| Crystal | Space group | Theory | Remark | E_mix (ref. Ba3Sc4O9 and Pb3Sc4O9, both R-3m) [meV/atom] |
|---|---|---|---|---|
| rhombohedral Ba2O9PbSc4 | R-3m | HSE06 | doubtful: the cell and its end members may not have kept one structure | 29.54 |
| rhombohedral BaO9Pb2Sc4 | R-3m | LDA | doubtful: it includes the strain energy of another functional's geometry | -29.22 |